KGdPo2 (space group No. 166) | r2SCAN+rVV10 | hole mass (in the ab plane) 0.38 m_e | hole mass (along c) 2.1 m_e
Li2MgH4 (space group Pbam) | r2SCAN meta-GGA | hole mass (along a) 0.67 m_e | hole mass (along c) 0.68 m_e | hole mass (along b) 1.8 m_e
Rb2CrCl5 (space group No. 123) | r2SCAN+U+rVV10 | hole mass (in the ab plane) 1.1 m_e
Na3Bi2SbS6 (space group No. 12) | r2SCAN meta-GGA | hole mass (along b) 0.74 m_e | hole mass (at 26° from [101]) 1.3 m_e | hole mass (at 15° from [10−1]) 2.5 m_e
Ca4As2S (space group No. 122) | r2SCAN meta-GGA | hole mass (in the ab plane) 0.55 m_e | hole mass (along c) 0.85 m_e
YCrCl6 (space group C2) | r2SCAN+U+rVV10 | hole mass (at 6° from [101]) 1.8 m_e | hole mass (at 4° from [10−1]) 4.3 m_e | hole mass (along b) 21 m_e
Rb3GdF6 (space group C2/m) | r2SCAN meta-GGA | hole mass (at 5° from the normal to the bc plane) 16 m_e | hole mass (at 5° from c) 39 m_e | hole mass (along b) 40 m_e
Rb2Ca(SeO3)2 (space group No. 166) | r2SCAN meta-GGA | hole mass (in the ab plane) 8.8 m_e | hole mass (along c) 2.9 m_e
K3MnSc2S6 (space group No. 12) | r2SCAN meta-GGA | hole mass (along a) 3.4 m_e | hole mass (along b) 16 m_e
K2LiRhCl6 (space group P-3m1) | r2SCAN+rVV10 | hole mass (in the ab plane) 4.2 m_e | hole mass (along c) 2.8 m_e
C13H7F4N (space group No. 4) | r2SCAN+rVV10 | hole mass (along b) 1.7 m_e | hole mass (at 3° from c) 24 m_e
Na3Tl2NiO6 (space group No. 12) | r2SCAN+U | hole mass (along b) 2.5 m_e | hole mass (at 13° from the normal to the bc plane) 6.1 m_e | hole mass (at 13° from c) 9.9 m_e
CoSn2F11 (space group No. 72) | r2SCAN+U | hole mass (along c) 8.9 m_e | hole mass (along a) 11 m_e | hole mass (along b) 15 m_e
Sr2UO2N2 (space group No. 139) | r2SCAN meta-GGA | hole mass (in the ab plane) 0.33 m_e
UBr2F (space group No. 160) | r2SCAN+rVV10 | hole mass (in the ab plane) 21 m_e
Rb3NdV2O8 (space group No. 164) | r2SCAN meta-GGA | hole mass (in the ab plane) 4.8 m_e | hole mass (along c) 4.6 m_e